hydrogenated amorphous silicon, with 10% H (modelled as H12Si108), reaction Si-H + HF → Si-F + H2 of one molecule with one Si-H bond, at one 1.49 Å bond picked as typical, with the attacked Si bonded to 2 H and 2 Si, and the leaving H to 1 Si
functional: PBE0-D3(BJ) on r2SCAN+rVV10 geometries
remark: not checked against measurements; a learned potential made the glass; some cells of the glass have a lower form
energy of the molecule beside the bond before it reacts (relative to the free gas and the empty glass): 0.34 eV

amorphous SiCN:H with a hydrogen content of 39 at.% (simulation cell Si₃₆N₂₂C₂₈H₅₄), reaction Si-N + HF → Si-F + H-N of one molecule with one Si-N bond, at one 1.77 Å bond picked for a low transition state, with the attacked Si bonded to 1 H and 3 N, and the leaving N to 1 H and 2 Si at angles of 114° and 126° to the bond
functional: PBE0-D3(BJ) on r2SCAN+rVV10 geometries
remark: not checked against measurements; the glass is a bond-switching model
energy of the molecule beside the bond before it reacts (relative to the free gas and the empty glass): -0.67 eV